First-principles data

Compound & Symmetry & Method & Result \\
\hline
Y3TaPd12 & P4/mmm & r2SCAN & worst-axis ρ$_{0λ}$ 33.4 ×10⁻¹⁶ Ω m² \\
Sc4SnC2Bi & P-6m2 & r2SCAN & worst-axis ρ$_{0λ}$ 120 ×10⁻¹⁶ Ω m² \\
Cs2ReBr5Cl & I4mm & r2SCAN+rVV10 & unsigned quadrupole coupling constant (QCC) of Re 172 MHz; frequency of the uppermost Re NQR line 51.6 MHz; electric field gradient (EFG) V$_{zz}$ at chlorine nuclei 14.7 ×10²¹ V/m²; EFG asymmetry (Cl) 0.00; unsigned quadrupole coupling constant (QCC) of Cl 28.9 MHz; frequency of the uppermost Cl NQR line 14.5 MHz \\
SrPt2SbAs & P4/nmm & r2SCAN & D(E$_{F}$) 0.53 per eV per atom \\
Rb$_{3}$PaNp$_{3}$S$_{8}$ & R$\bar{3}$m, #166 & r2SCAN+rVV10 & opposite-spin valence band edge below the VBM 2.59 eV; opposite-spin conduction band edge above the CBM 0.47 eV \\
colusite Cu$_{13}$Ge$_{3}$WS$_{16}$ & - & r2SCAN & heat of formation -0.44 eV per atom \\
BaAu2As2 & C2/m & r2SCAN & plasma frequency ω$_{p}$ 2.00 eV; root mean square (RMS) electron velocity on the Fermi surface 4.69 ×10⁵ m/s; bulk resistivity × electron mean free path 64.9 ×10⁻¹⁶ Ω m²; lowest plasma frequency ω$_{p}$ 1.46 eV; highest plasma frequency ω$_{p}$ in any direction 2.71 eV; ρλ along the most favorable axis 39.1 ×10⁻¹⁶ Ω m² \\
Ru$_{3}$RhAl$_{4}$ & P4/mmm, #123 & r2SCAN & ε$_{2}$ at 3 eV excluding the intraband (Drude) term 10; ε$_{2}$ at 5 eV excluding the intraband (Drude) term 5.7 \\